## tetragonal intermetallic CoPtNi₂Al₄(110) surface in P4mm, No. 99, 4.1 Å thick
PBEsol+SOC results
maximum local spin moment: 1.242 μB
maximum absolute site-resolved orbital moment m_orb: 0.115 μB

## tetragonal AmClO(100) surface in P4/nmm, No. 129, 5.9 Å thick
PBEsol results
maximum local spin moment: 5.410 μB

## ZrTe (zirconium telluride), Zr(Te)⁰ center in a sheet, 36 atoms/cell
r2SCAN results
maximum local spin moment: 0.158 μB

## hexagonal Ba₇Cl₂F₁₂ in P6̄, No. 174, Te(Cl) center (18-fold site), on 1 of 4 sublattice sites
r2SCAN results
remark: doubtful
maximum local spin moment: 0.745 μB

## cubic LiTaRuSi (lithium tantalum ruthenium silicide) in F4̄3m, No. 216, Si(Ru)⁰ center, 32 atoms/cell
LDA results
maximum local spin moment: 0.000 μB

## tavorite FLiO₄PV, Mo(V) center (site 1 of 2), 16.7% Mo doping
HSE12s results
remark: doubtful: differences from other cells or methods may come from unequal k-meshes, smearings or other settings
maximum local spin moment: 1.975 μB

## orthorhombic NiMoO₄ (nickel molybdenum oxide) in Cmcm, No. 63, (110) slab, 4.7 Å thick
HSE06 results
maximum local spin moment: 1.717 μB

## ZnTa2O6 in P42/mnm, Mo substituting for Zn, 1 in 4
r2SCAN results
remark: doubtful: two programs disagree under PBEsol
maximum local spin moment: 1.383 μB

## tetragonal O₂TeU₂(101) surface in I4/mmm, No. 139, 3.7 Å thick
PBEsol+SOC results
maximum local spin moment: 2.327 μB
maximum absolute site-resolved orbital moment m_orb: 2.884 μB

## AsClSe, V(Cl)⁰ center in a sheet, 36 atoms/cell
PBEsol+D3(BJ) results
maximum local spin moment: 0.055 μB

## BaMoF6, (11-20) film, about 11 Å thick (on the ordered crystal's own axes), with Br for the outermost F
mBEEF results
maximum local spin moment: 1.960 μB

## monoclinic Br₃ClOs in Cc, No. 9
mBEEF results
maximum local spin moment: 1.401 μB

## trigonal Rb₂LiCrI₆ (rubidium lithium chromium iodide) in P3̄m1, No. 164
PBEsol results
maximum local spin moment: 3.028 μB

## tetragonal GeO₈Zr₃ in I4̄2m, No. 121, Re(Ge) center, on 1 of 4 sublattice sites
HSE06 results
remark: doubtful: differences from other cells or methods may come from unequal k-meshes, smearings or other settings
maximum local spin moment: 0.550 μB

## monoclinic KFeCr₂O₈ (potassium iron chromium oxide) in C2/m, No. 12
LDA results
remark: not the ground state
maximum local spin moment: 3.977 μB

## VGe3O8 in Immm
HSE06 results
maximum local spin moment: 1.004 μB
50th-percentile optical transition energy: 10.59 eV

## H4FeNBr3 in P63
r2SCAN results
maximum local spin moment: 3.611 μB

## orthorhombic Ca₂VO₃ (calcium vanadium oxide) in Immm, No. 71
r²SCAN+D3(BJ) results
maximum local spin moment: 2.335 μB

## VCl3 in P-31m, sheet, 2 layers
r2SCAN results
maximum local spin moment: 1.817 μB

## monoclinic Li₂UBr₆ (lithium uranium bromide) in C2/m, No. 12, (110) slab, 11.3 Å thick
N12 results
maximum local spin moment: 2.101 μB

## Gd2Ge2O7 in C2/m, (110) surface, 5.5 Å film
HSE06 results
maximum local spin moment: 6.844 μB

## monoclinic Rb₄IrO₄ (rubidium iridium oxide) in C2/m, No. 12
HSE03 results
maximum local spin moment: 1.425 μB

## triclinic Al₈AsCs₈Te₁₅ in P1, No. 1
r²SCAN+D3(BJ)-ATM results
maximum local spin moment: 0.406 μB

## tetragonal Cs₂TlTiBr₆ (cesium thallium titanium bromide) in I4/mmm, No. 139
PBE0 results
maximum local spin moment: 0.913 μB